Q: What does rev-vdW-DF2 give for the surface reaction SiH3SiHSiH3(a) → SiH3SiH(a) + SiH3(a) on ZrSi2(021) terminated by Si (cell with c < a < b) (remark: an earlier saddle may be higher)?
A: The Si-Si distance in the transition state (breaking bond) is 3.15 Å, the magnitude of the transition state's imaginary frequency (rigid slab) is 140 cm-1, the net Bader charge on the adsorbate in the transition state is -0.48 e and the zero-point correction to the forward barrier is -0.04 eV.

Q: What does rev-vdW-DF2 give for Si2H6(ads) → 2 SiH3(ads) on Mo(110) with 5.3 preadsorbed Cl atoms per nm² (1.12 nm² surface supercell) (remark: the layer rearranges into a higher form than its reference, and a lower one may exist)?
A: The Si-Si distance in the transition state (breaking bond) is 3.65 Å, the magnitude of the transition state's imaginary frequency (rigid slab) is 138 cm-1, the net Bader charge on the adsorbate in the transition state is -0.67 e and the zero-point correction to the forward barrier is -0.03 eV.

Q: What does rev-vdW-DF2 give for the reaction Si2* → 2 Si* on Al-terminated Al3Ta(110)?
A: The Si-Si distance in the transition state (breaking bond) is 3.63 Å, the magnitude of the transition state's imaginary frequency (rigid slab) is 37 cm-1, the net Bader charge on the adsorbate in the transition state is -2.57 e and the zero-point correction to the forward barrier is -0.02 eV.

Q: What does rev-vdW-DF2 give for the reaction Si2H6* → 2 SiH3* on Si-terminated CoSi2(111) precovered with 3.6 CO per nm² (1.12 nm² surface supercell)?
A: The Si-Si distance in the transition state (breaking bond) is 2.62 Å, the magnitude of the transition state's imaginary frequency (rigid slab) is 211 cm-1, the net Bader charge on the adsorbate in the transition state is 0.12 e and the zero-point correction to the forward barrier is 0.00 eV.

Task: estimate the rev-vdW-DF2 result for SiH3SiH2(ads) → SiH3(ads) + SiH2(ads) on C49-TiSi2(021) (Si termination, a < c < b).
Answer: Si-Si distance in the transition state (breaking bond) 2.65 Å, magnitude of the transition state's imaginary frequency (rigid slab) 51 cm-1, net Bader charge on the adsorbate in the transition state -0.54 e and zero-point correction to the forward barrier -0.05 eV

Task: estimate the rev-vdW-DF2 result for Si3H8* → SiH3SiH2* + SiH3* on the Ni/Si-terminated NiSi(010) surface (b < a < c).
Answer: Si-Si distance in the transition state (breaking bond) 2.65 Å, magnitude of the transition state's imaginary frequency (rigid slab) 212 cm-1, net Bader charge on the adsorbate in the transition state -0.37 e and zero-point correction to the forward barrier -0.12 eV

Q: What does rev-vdW-DF2 give for the reaction SiH3SiHSiH3* → SiH3SiH* + SiH3* on Co/Si-terminated CoSi(100)?
A: The Si-Si distance in the transition state (breaking bond) is 3.68 Å, the magnitude of the transition state's imaginary frequency (rigid slab) is 140 cm-1, the net Bader charge on the adsorbate in the transition state is 0.14 e and the zero-point correction to the forward barrier is -0.02 eV.

Q: What does rev-vdW-DF2 give for Si2H6(ads) → 2 SiH3(ads) on Ru(0001) with 11.8 preadsorbed Si atoms per nm² (1.02 nm² surface supercell) (remark: the layer has a lower arrangement that the search missed; a lower path, on which other bonds change too, may exist)?
A: The Si-Si distance in the transition state (breaking bond) is 2.48 Å, the magnitude of the transition state's imaginary frequency (rigid slab) is 194 cm-1, the net Bader charge on the adsorbate in the transition state is 0.01 e and the zero-point correction to the forward barrier is -0.03 eV.

Task: estimate the rev-vdW-DF2 result for SiH3SiH2SiH2 dissociation into SiH2SiH2 and SiH3 on the Si-terminated (011) surface of MnP-type RhSi (lattice axes b < a < c).
Answer: Si-Si distance in the transition state (breaking bond) 2.88 Å, magnitude of the transition state's imaginary frequency (rigid slab) 227 cm-1, net Bader charge on the adsorbate in the transition state 0.37 e and zero-point correction to the forward barrier -0.03 eV

Task: estimate the rev-vdW-DF2 result for Si2H6(ads) → 2 SiH3(ads) on Rh(111) with 9.9 preadsorbed Si atoms per nm² (1.01 nm² surface supercell).
Answer: Si-Si distance in the transition state (breaking bond) 2.49 Å, magnitude of the transition state's imaginary frequency (rigid slab) 211 cm-1, net Bader charge on the adsorbate in the transition state 0.05 e and zero-point correction to the forward barrier -0.02 eV

Task: estimate the rev-vdW-DF2 result for the reaction SiH3SiH2* → SiH3* + SiH2* on Si-terminated NbSi2(10-12) (remark: the surface itself rearranges; the barrier may be far too high, as the path may not begin at the reactant's lowest pose).
Answer: Si-Si distance in the transition state (breaking bond) 3.87 Å, magnitude of the transition state's imaginary frequency (rigid slab) 102 cm-1, net Bader charge on the adsorbate in the transition state -0.62 e and zero-point correction to the forward barrier 0.00 eV

Q: What does rev-vdW-DF2 give for the reaction SiSiSi* → Si2* + Si* on Ir(111) (remark: the barrier may be too low, as DFT didn't follow the whole path; a reactant or product has no intact minimum)?
A: The Si-Si distance in the transition state (breaking bond) is 3.94 Å, the magnitude of the transition state's imaginary frequency (rigid slab) is 61 cm-1, the net Bader charge on the adsorbate in the transition state is 2.37 e and the zero-point correction to the forward barrier is -0.01 eV.